{"compound": "CrMg2Mn2O8", "space_group": "C2/m", "method": "r2SCAN+U", "mass density [g/cm³]": 4.06, "E_hull (compound itself excluded from the hull) [meV per atom]": 130}
{"compound": "LaWO3", "space_group": "R-3c", "method": "r²SCAN", "volume [Å³ per atom]": 13}
{"compound": "AgFSeSr", "space_group": "P4/nmm", "method": "r²SCAN", "computed electronic band gap [eV]": 1.6}
{"compound": "alpha-Cl4Th", "method": "HSE06", "computed minimum direct band gap [eV]": 5.40}
{"compound": "B2Be2CaO6", "space_group": "P-1", "system": "oxygen vacancy", "method": "the study of a defect in DD-RSH-CAM (on r2SCAN's structures)", "donor level below the CBM (DD-RSH-CAM) [eV]": 4.28, "EA − E_VBM of the defect (DD-RSH-CAM) [eV]": 8.27, "DD-RSH-CAM depth of the defect's deepest level from the nearer band edge [eV]": 4.28}
{"compound": "CsEu2Nb3O10", "space_group": "P4/mmm", "method": "r²SCAN", "E_form [eV/atom]": -3.1}
{"compound": "BaO8P2Th", "space_group": "C2/c", "method": "r2SCAN+rVV10", "E_form [eV/atom]": -3.3}
{"compound": "FeLiNi2O4", "space_group": "Pmm2", "method": "r2SCAN+U", "E_form [eV/atom]": -1.6}